| crystal | symmetry | case | functional | calculated bandgap energy [eV] | experimental value |
|---|---|---|---|---|---|
| Mg2NbN3 | C2/c, #15 | - | HSE06 | 2.32 | - |
| Mg2Si | Fm-3m | +2% biaxial strain in the (111) plane, other dimensions held | HSE06 | 0.54 | unstrained Mg2Si (antifluorite, Fm-3m): band gap 0.77 eV (0 K, indirect) |
| Hf2NbN3 | Immm, #71 | - | HLE17 | 0.00 | - |
| SrHfO3 | R-3 | - | v2-sregTM | 4.59 | SrHfO3 (cubic perovskite, Pm-3m): band gap 6.1 eV |
| Al6P5Sb | P3m1, #156 | - | revM11 | 5.10 | - |
| Na2CaSiSe4 | I-42m, #121 | - | HSEsol | 2.90 | - |
| Pt2NiGe | Fmmm | - | HSE06 | 0.00 | - |
| Ti2Rh | I4/mmm, #139 | - | rev-vdW-DF2 | 0.00 | Ti2Rh (phase not stated): band gap 0 eV (a metal, no gap) |